First-principles data

With PET-MAD-S 1.6 (machine-learned potential), we obtain for BaZnAlSi2 in I-4m2 a ΔH_f of -0.33 eV/atom.
With PET-MAD-S 1.6 (machine-learned potential), we obtain for AgBSe2 in C2/m an average volume per atom of 20.8 Å³/atom.
Calculations on BiCdInBr6 in P312, No. 149 with DFT (r2SCAN) yield a hole effective mass (harmonic mean over directions) of 0.693 m_e and a highest Γ-point phonon frequency of the simulation cell of 152.3 cm^-1.
Calculations on MgZnSn2As4 in I-4 with hybrid DFT (HSE06) yield a theoretical E_g^dir of 0.945 eV.
Calculations on LaLiSTe in R-3m (+1.5% biaxial strain in the (10-10) plane) with hybrid DFT (HSE06) yield an average volume per atom of 28.1 Å³/atom.
With HSE12s, we obtain for AlGa2NAs2 in I-4m2, No. 119 (under an applied pressure of 5 GPa) a theoretical bandgap of 0.87 eV.
With DFT-PBEsol, we obtain for Al2NP in P3m1 (+0.5% biaxial strain in the (0001) plane) a lowest ω_opt(Γ) (< 0 if imaginary) of 75.73 cm^-1.
With LAK, we obtain for Al2B3N5 in R3m, No. 160 (under an applied pressure of 10 GPa) a theoretical bandgap of 3.72 eV.
Calculations on MoHfSe4 in C2/m, No. 12 with hybrid DFT (HSE06) yield a net magnetic moment μ of 0.34 μB/atom.
With PET-MAD-S 1.6 (machine-learned potential), we obtain for ordered Sn0.25Ge0.75Pb2 in P3m1, No. 156 a C44 of 12.50 GPa, a Poisson's ratio (Hill) of 0.336, a longitudinal acoustic velocity (polycrystalline average) of 2.754 km/s, a transverse elastic wave velocity in the polycrystal of 1.368 km/s and a Debye temperature from elastic constants of 138.1 K.
Calculations on Cu2TiPt in Cmmm, No. 65 with DFT-PBEsol (remark: without LO-TO splitting) yield a highest optical phonon frequency at Γ of 255 cm^-1.
With DFT (r2SCAN), we obtain for ordered Zr2PSe1.5S0.5 in Pm, No. 6 (-1.5% strain applied along the [100] axis) a theoretical bandgap of 0.00 eV.